| Crystal | Symmetry | Case | Method | Remark | Formation energy [eV] |
|---|---|---|---|---|---|
| Cd7 S7 Te1 Zn1 | R3m | neutral Cd vacancy (site 6 of 7), relative to the pure elements, supercell of 48 atoms | HSE06 | doubtful: it includes the strain energy of another functional's geometry | 4.70 |
| Ba1 La1 Pd2 Sb2 | P-3m1 | neutral Pd vacancy, relative to the pure elements, supercell of 24 atoms | HSE06 | doubtful: it includes the strain energy of another functional's geometry | 1.54 |
| Ca1 O8 Sr1 U2 | P2/m | neutral O vacancy (site 3 of 4), relative to the pure elements, supercell of 24 atoms | MACE-MPA-0 (machine-learned potential) | - | 1.87 |
| In5Al3Sb8 | Cm | neutral In vacancy (site 1 of 5), 48-atom cell, from the pure elements | SevenNet-0+D3(BJ) (machine-learned potential) | - | 0.98 |
| Sb3 Sc10 Sn3 | P-62m | neutral Sb vacancy, relative to the pure elements, supercell of 32 atoms | HSE06 | doubtful: it includes the strain energy of another functional's geometry | 4.22 |
| Au3In2Sb | C2/m | neutral H interstitial, 36-atom cell, from the pure elements | PET-OMAD-S (machine-learned potential) | - | 0.72 |
| alpha-SrGeP₂O₈ | - | neutral H at an interstitial site, relative to the pure elements, supercell of 48 atoms | r2SCAN | - | 2.30 |
| La1 Pd12 Y3 | P4/mmm | neutral Pd vacancy (site 3 of 5), relative to the pure elements, supercell of 32 atoms | PET-MAD-S 1.6 (machine-learned potential) | - | 1.88 |